DFT results

F-substituted m-HfO2(-111), initially bare, with 1.5 O per nm² removed and 2 F added for each, lateral cell area of 1.31 nm² by HSE06//r²SCAN+rVV10 => E_HOMO of the slab (vs. vacuum level) -7.65 eV, lowest unoccupied state of the slab, referenced to the vacuum level -2.03 eV
a-SiO2 with a surface OH coverage of 4.1 per nm², reaction O-H* + HfCp(NMe2)3 → O-Hf(C5H5)(NMe2)2* + HNMe2 (HfCp(NMe2)3 = (cyclopentadienyl)tris(dimethylamido)hafnium) at a full inhibitor layer of methanesulfonic acid (bound by MeSO3H + OH* → CH3SO3* + H2O; 3.4 per nm²), less one molecule per cell,, surface cell area 1.45 nm², p = 10 Pa by transition-state theory on ωB97M-V//r²SCAN+rVV10 (remark: not checked against measurements; an unconfirmed saddle; one patch of a glass that a learned potential made; the slab has a lower form; with estimated vibrations) => Arrhenius activation energy of the reaction from the adsorbed state at 250 °C 0.35 eV, log10 of the first-order rate constant for reaction of the adsorbed species, in s⁻¹, at 250 °C 5.9, log10 of the reactive sticking probability at 250 °C -6.5
free-standing α-Al2O3(11-20) slab (corundum, R-3c) with 6 cation layers, orientation referred to a 4.8 Å × 4.8 Å × 13.0 Å cell, in-plane strain ε_xx = ε_yy = -2%, uncovered faces by r²SCAN+rVV10 (remark: the same calculation in HSE06 missed its lab check; the k-mesh can miss a band edge) => mean bulk-based ionization potential (IP) of the top and bottom surfaces 8.62 eV
amorphous InGaZnO4 of low density (5.24 g/cm³), O vacancy holding one H (charge 0; as H on metal; the missing O was bonded to 2 In and 2 Zn; nearest metals In at 1.8 Å, In at 2.2 Å, Zn at 2.3 Å, Zn at 2.5 Å and Ga at 4.0 Å) by r2SCAN (remark: not checked against measurements; a learned potential made the glass; this form is never the stable one in HSE06) => In, Ga and H hyperfine-induced ESR width (SD of the full spectrum about its centre) 432.7 mT, root-mean-square width of the entire electron spin resonance spectrum arising from indium, gallium and hydrogen hyperfine interactions (neglecting the nucleus that broadens it most) 99.4 mT, spin-density participation ratio normalised to a cell of about 170 atoms 0.047
orthorhombic HfAl [Cmcm], 0.2 at% Hf above stoichiometry by PBEsol + dilute-defect thermodynamics (remark: the same calculation in r2SCAN missed its lab check on diffusion in compounds; a lower path may exist) => effective activation energy for diffusion along c via the Al antisite-vacancy pair at 300 °C (formation + migration) 7.31 eV, effective activation energy for divacancy-mediated diffusion along the c axis at 300 °C (formation + migration) 5.37 eV
S⁻ formation via the gas-phase ion-pair process CuS + e → S⁻ + Cu⁺ + e by PBE0-D3(BJ)//ωB97X-D3(BJ) (remark: not checked against measurements) => thermodynamic threshold energy at 0 K 8.80 eV
Cl-substituted m-ZrO2(-111), initially bare, with 5.3 O per nm² removed and 2 Cl added for each, reaction O(surface) + Cl2(g) → 2 Cl(surface) + 1/2 O2(g), lateral cell area of 1.33 nm² by rev-vdW-DF2//r²SCAN+rVV10 (remark: not checked against measurements; a rebuilt layer, which a real surface needn't reach) => average reaction energy from zero to this coverage -0.29 eV
gas-phase dissociative electron attachment e⁻ + Sn(O)Me → SnO + CH3⁻ by ωB97M-V//ωB97X-D3(BJ) (remark: not checked against measurements) => thermodynamic threshold energy at 0 K 0.58 eV
Ru(chd)(CO)3 adsorbed on Ru(0001) precovered with 7.5 CO per nm², 1.59 nm² cell, chd: 1,3-cyclohexadiene by rev-vdW-DF2 (remark: this method missed its lab check on clean surfaces) => adsorption energy E_ads (negative = bound) -3.39 eV, adsorption energy penalty vs. the clean surface (positive = weaker binding) 0.34 eV
cubic WN [Pm-3m], Li incorporated on the W sublattice (Li_W), rich limits from the elemental reference phases or the onset of spontaneous vacancy formation, neglecting secondary compound phases by PBEsol on r²SCAN geometries (remark: not checked against measurements) => heat of solution of bulk lithium at the W-rich limit 1.81 eV, heat of solution of bulk lithium at the N-rich limit 0.72 eV
MgO, vacancy-F pair (V_Mg–F_O), charge -1, atom: O with 5 Mg at 1.98 to 2.05 Å, 2.2 Å from the defect by HSE06 ΔSCF on r²SCAN geometries (remark: such values missed their lab check) => E_B(O 1s) − E_B(O 1s, perfect crystal) -1.14 eV
the aqueous cleavage of the Al-O bond of Al(OH)2(H2O)-OAl(OH)2(H2O) (a cluster model of Al2O3) by H2SO4, 3 further explicit waters, etchant at 1 mol/L, its parts already together, a path on which the metal first binds the new group by PBE0-D3(BJ)/SMD//B3LYP-D4 (remark: this method missed its lab check; in ωB97M-V/SMD it lies below a neighboring minimum, so is no barrier from that side; includes the metal's uptake of water; the metal may hold too few waters; forms with a further bridge, which can be much lower, were left out) => free energy of the Al–O bond-forming transition state TS1 relative to the isolated reactants at 25 °C -37.7 kJ/mol
gas-phase reaction SnCl2(NH3) → SnCl2 + NH3 by a collision-limit estimate on r²SCAN-D4//PBE0-D3(BJ) (remark: not checked against measurements) => log10 k_∞ (s⁻¹), upper bound, 200 °C 6.8, log10 k_∞ (s⁻¹), upper bound, 300 °C 8.5, log10 k_∞ (s⁻¹), upper bound, 400 °C 9.7
Hf-O bond breaking by F⁻(aq) in HfO2 modeled as a Hf(OH)3-OHf(OH)3 cluster, 1 M etchant, 3 more waters treated explicitly, bond from the metal to the incoming group forms first by B3LYP-D4/C-PCM (remark: this method missed its lab check; the metal has fewer neighbors than in many solids, so may react far more easily than its film; the metal may hold too few waters; ωB97M-V's barriers on metals are below measured ones; forms with a further bridge, which can be much lower, were left out) => free energy rise between the two structures that determine the ωB97M-V barrier (25 °C) 43.2 kJ/mol
Sc-substituted wurtzite GaN (29.2% cation-site substitution), zero stress, one Ga34Sc14N48 special quasirandom structure (SQS), single-domain by r²SCAN+rVV10 => frozen-ion piezoelectric constant e33 -0.88 C/m², ionic contribution to the piezoelectric coefficient e33 2.46 C/m², clamped-ion elastic stiffness C33 371 GPa
the reaction RhCp(CO)2* → Rh(cyclo[CCHCHCHCH])(CO)2* + H* on Rh(111) precovered with 5.1 H per nm², 1.57 nm² cell by optB88-vdW//rev-vdW-DF2 (remark: the same calculation in rev-vdW-DF2 missed its lab check on clean surfaces' barriers) => activation barrier relative to the adsorbed reactant 0.82 eV, TS energy vs. gas-phase reactant -2.31 eV, E_TS(covered) − E_TS(clean), both relative to the gas phase 0.12 eV
amorphous HfO2 on amorphous SiO2, Si atom (bonded to 4 O at 1.60 to 1.64 Å; 7.4 Å from the defect's centre; 1.5 Å into the amorphous SiO2 from the interface) at interstitial H (charge +1; 5.7 Å into the amorphous SiO2 from the interface) in a stack by PBEsol ΔSCF on HSE06 geometries (remark: atoms' shifts narrowly missed their lab check; one small model of the interface; the frozen core made Si's shifts 12% too large in test molecules) => Si 2p core-level shift relative to the same atom in the defect-free structure 0.25 eV, initial-state Si 2p binding energy shift relative to the same atom in the defect-free structure 0.24 eV, core-hole screening contribution to the Si 2p shift with respect to the same atom in the absence of the defect 0.01 eV
(3-aminopropyl)triethoxysilane adsorbed on bare β-Mo2N(001), coverage 0.69 × 10¹⁴ cm⁻², molecular state by vdW-DF2 (remark: the surface is metastable, as it has a lower form) => shortest interfacial N-Mo bond, adsorbate N to substrate Mo 2.35 Å
polar orthorhombic (Pca21) ZrO2 with Mg on 3.12% of the cation sites and Ta on 6.25% of the cation sites, stress-free, one quasi-random Zr29Ta2MgO64 cell by r2SCAN => mean strain-clamped static permittivity, electronic plus ionic 26.2, static relative permittivity ε_r along the long axis a at constant strain 22.0, static dielectric constant along b at fixed strain 28.5, κ along the polar axis c (static, fixed strain) 28.0
CF3 on Si(100)-(2×1) bearing an OH–H pair on every dimer in the same-side (non-alternating) arrangement along the row, coverage 0.85 × 10¹⁴ cm⁻², molecular state by r²SCAN+rVV10 (remark: at best metastable, as a reacted form is lower in r2SCAN+rVV10; a bond of the surface opens) => surface deformation energy 2.42 eV, adsorbate contribution to the deformation energy 0.28 eV, interaction term of the adsorption energy, with adsorbate and surface in their deformed geometries -3.63 eV, nonlocal dispersion contribution to the adsorption energy -0.22 eV, adsorption ΔZPE 0.04 eV, highest adsorbate harmonic frequency 1150 cm-1
Sn adatom on a free-standing 1H-TaS2 monolayer containing a single top-layer S vacancy, initial adsorption site, atom arriving from below by rev-vdW-DF2 => q_Bader(Sn) 0.96 e, Hirshfeld moment on Sn 0.00 Bohr magnetons, total spin moment M_tot 0 Bohr magnetons, minimum Sn–S distance 2.60 Å, minimum Sn–Ta distance 3.18 Å
clean (010) face of orthorhombic NiSi (Pnma, shortest axis b), Cl atom (in BCl2; bonded to B) of reacted BCl3 (split into BCl2 (on Ni and Si) and Cl (on Si)), surface coverage 0.89 nm⁻² by r²SCAN on r²SCAN+rVV10 geometries (remark: the thin slab distorts; the surface is metastable, as it has a lower form; other products may be lower) => ground-state Bader charge of Cl -0.71 e, Bader charge on Cl in the core-hole state, including the charge of the hole -0.04 e, Bader electrons gained by the adsorbate upon core-hole creation (overestimates the charge transfer) 0.83
bond cleavage in SiFCH3* yielding CH3* and SiF* on a hexagonal MoSi2(10-11) surface terminated by Si atoms by RPBE//rev-vdW-DF2 (remark: not checked against measurements) => reaction energy E_rxn, non-interacting separate adsorbates -0.12 eV
cubic CoSi [P2_13], C at an interstitial site (C_i), lowest-energy site, C coordinated by 2 Si and 3 Co by r2SCAN => C Bader charge -1.93 e, volume of the C atom's Bader basin 9.9 Å³